ordered Cd₀.₂₅Zn₀.₇₅S₀.₂₅Se₀.₇₅ [R3m]
functional: PET-OMAD-S (machine-learned potential)
B0: 62 GPa

Al₃B₄N₇ [Cm]
functional: LDA
computed Eg (direct): 3.353 eV

ordered Si₀.₅Ge₀.₅ [R3m], -2% biaxial strain in the (11-20) plane
functional: GFN1-xTB (tight binding)
strain-induced change in total energy: 8.844 meV per atom
half-trace of the in-plane stress tensor (compression negative): -3.043 GPa

Y₂Zn₁₇ intermetallic [R-3m], +2.4% uniaxial strain along [0001], other dimensions held
functional: GGA-PBEsol
density of states within about 0.4 eV of the Fermi energy: 0.239 states/eV per atom
strain-induced change in total energy: 4.484 meV per atom
axial stress under uniaxial loading (tensile positive): 4.118 GPa